Calculated properties

Within G0W0@ωB97X-D3(BJ)//ωB97X-D3(BJ), gaseous TeO2(OH)2 (name: dihydroxodioxotellurium) (remark: not checked against measurements) is found to have a binding energy of the occupied level numbered 2 from the HOMO, degenerate sets counted once of 12.4 eV, a binding energy of the occupied level numbered 3 from the HOMO, degenerate sets counted once of 13.5 eV, a binding energy of the occupied level numbered 4 from the HOMO, degenerate sets counted once of 14.1 eV, a binding energy of the occupied level numbered 5 from the HOMO, degenerate sets counted once of 15.4 eV, a binding energy of the occupied level numbered 6 from the HOMO, degenerate sets counted once of 16.0 eV and a binding energy of the occupied level numbered 7 from the HOMO, degenerate sets counted once of 17.3 eV.